Compound, Symmetry, Case, Functional, Remark, Result
proton bound to O at the 180° domain wall on (100) in tetragonal BaTiO3, -, "a and b locked to those of SrTiO3, defect with q = +1 at (0.5, 0.5, 0) (non-polar parent cell, fractional), A_wall = 65 Å² per defect, flat-wall switching path", r2SCAN on r2SCAN+rVV10 geometries, "not checked against measurements; uncorrected for its images' field, which can attract the wall", "E_a for the wall step through the defect, easier direction 0.165 eV; barrier to the wall stepping through the defect in the less favourable direction 0.171 eV; largest overall uphill energy for the domain wall to get past the defect, easier of the two directions 0.342 eV; ΔE_barrier for the DW to pass the defect, overall, harder direction 0.342 eV"
SiH3 adsorbed on Sc/Si-terminated ScSi(010) (axes c < a < b), -, -, r2SCAN+rVV10//rev-vdW-DF2, the same calculation in rev-vdW-DF2 missed its lab check, ΔE_f [SiH4(g)/H2(g) reference] -1.01 eV
A-lanthana, -, "native O interstitial, charge -1, spin 1/2, about C2h symmetry, nucleus: La with 7 O at 2.27 to 2.80 Å, 4.89 Å from the atom with the most spin, mean of 4 alike", HSE06 hybrid DFT, this charge is never the stable one; the isotropic part lacks core polarization, ¹³⁹La isotropic hyperfine coupling constant 2.40 MHz; lanthanum-139 axial hyperfine parameter b (with A∥ = a + 2b) 0.59 MHz
"SiMe3(OH) adsorbed on hydroxylated anatase TiO2(001), with 4.7 terminal OH per nm²", -, "molecular adsorption, coverage 0.78 nm⁻²", HSE06-D3//r2SCAN+rVV10, not checked against measurements; the real surface's reconstruction is left out, binding energy to the surface (negative if bound) -1.07 eV
gas-phase reaction MoBr5 → MoBr4 + Br, -, -, CCSD(T)//PBE0-D3(BJ), -, bond-breaking enthalpy at 298 K 121.8 kJ mol⁻¹
interstitial H in an amorphous SiO2 stack with Mo(110) electrodes on both sides and 1.8 extra O per nm², -, "7.1 Å off the electrode's outermost plane at interface 1, located in a-SiO2, 8.9×10¹³ per cm²", HSE06 hybrid DFT, one site in one model; includes a wider rearrangement of the stack; only one void was searched; not checked against measurements, "formation energy with E_F at the electrode Fermi level, relative to H2 molecules 1.09 eV"
ordinary Al–O bond in the vicinity of the interface of amorphous Al2O3 on amorphous InGaZn4O7, -, "1.3 Å into the amorphous Al2O3 from interface 2, total charge 0, reaction: Al-O + H2 → Al-H + H-O", HISS, "one path at one site in one model; more than one step, with one saddle converged; not checked against measurements", energy at the top of the minimum-energy path relative to the unreacted neutral site and isolated H2 2.91 eV
InGaZnO4, P2/m, "Si on Ga's site next to a vacancy of O, Ga and Zn ordered in rows, charge +1, C1 but nearly Cs symmetry, local vibrational mode: the 2nd highest of 4, mainly a stretch of O-Si", r2SCAN meta-GGA, "its lab check passed, but had no case like this", harmonic vibrational frequency shift on substituting ³⁰Si for the defect's ²⁸Si -9.4 1/cm; ¹⁶O → ¹⁸O isotope shift of the harmonic frequency for an O atom 1.64 Å from the defect Si atom -26.3 1/cm
gas-phase reaction GeCl3(OtBu) → GeCl3(OH) + Me2C=CH2, -, -, ωB97M-V//PBE0-D3(BJ), not checked against measurements, enthalpy of activation at 298 K (one step) 197.4 kJ mol⁻¹; one-step activation free energy at 298 K and 1 bar 192 kJ mol⁻¹; one-step activation free energy at 500 K and 1 bar 189 kJ mol⁻¹; one-step activation free energy at 700 K and 1 bar 187 kJ mol⁻¹
CoO(OH) → Co(OH) + O (gas phase), -, -, ωB97M-V//ωB97X-D3(BJ), "not checked against measurements; unsure, as CCSD(T) disagrees; spin-contaminated", bond cleavage energy at 0 K 4.11 eV
gaseous IrCp(NH3)⁻, -, "doublet, rearranged, anion of: ammine(cyclopentadienyl)iridium", r2SCAN-D4//ωB97X-D3(BJ), -, electronic energy of the quartet relative to the doublet 0.38 eV
the reaction SiH2Cl* → SiHCl* + H* on Ni/Si-terminated NiSi(010) (axes b < a < c), -, -, RPBE//rev-vdW-DF2, "the barrier may be too low, as DFT didn't follow the whole path", "forward barrier E_a,fwd, referenced to the adsorbed reactant 0.31 eV"